Simulation summary

HSE06 with spin–orbit coupling predicts that free carriers (electrons) in YInS3 (P21/m) has a Seebeck coefficient (1e+18 cm⁻³ doping, 900 K) of -624 uV/K, a Seebeck coefficient (1e+19 cm⁻³ doping, 900 K) of -427 uV/K, a Seebeck coefficient (1e+20 cm⁻³ doping, 900 K) of -236 uV/K and a Seebeck coefficient (1e+21 cm⁻³ doping, 900 K) of -91 uV/K.